## O solute at the Ir Σ5(310)[001] STGB (fcc), interstitial solute, areal density 1.07 nm⁻²
PBEsol + Landauer transport results
remark: the same calculation in r2SCAN missed its lab check on pure metals' clean boundaries; may not be converged
solute-induced increase in specific grain boundary resistance: -0.058 fΩ m²
RA product: 0.726 fΩ m²
R̄: 59.9 %
Landauer conductance per unit area: 0.8252 ×10¹⁵ S/m²

## Σ9 (221) symmetric tilt grain boundary about the [1-10] axis in CsCl-type RuAl with Cl in place of Ru, 3.75 solute atoms/nm²
PBEsol + Landauer transport results
remark: the same calculation in r2SCAN missed its lab check on pure metals' clean boundaries; the solute changed the boundary's structure; may not be converged
solute-induced increase in specific grain boundary resistance: 0.935 fΩ m²
RA product: 1.75 fΩ m²
R̄: 70.8 %
Landauer conductance per unit area: 0.4033 ×10¹⁵ S/m²

## Zn-doped Σ9 (114)[1-10] symmetric tilt grain boundary in bcc Mo, on Mo sites, solute coverage 1.19 atoms/nm²
PBEsol + Landauer transport results
remark: the same calculation in r2SCAN missed its lab check on pure metals' clean boundaries; may not be converged
solute-induced increase in specific grain boundary resistance: -0.020 fΩ m²
RA product: 0.819 fΩ m²
R̄: 51.0 %
Landauer conductance per unit area: 0.6225 ×10¹⁵ S/m²

## Mo-decorated (10-12)[1-210] symmetric tilt grain boundary in hcp Ru, on Ru sites, solute coverage 1.46 atoms/nm²
LAK + Landauer transport results
remark: the same calculation in r2SCAN missed its lab check on pure metals' clean boundaries; may not be converged
solute-induced increase in specific grain boundary resistance: 0.002 fΩ m²
RA product: 0.552 fΩ m²
R̄: 49.1 %
Landauer conductance per unit area: 0.8900 ×10¹⁵ S/m²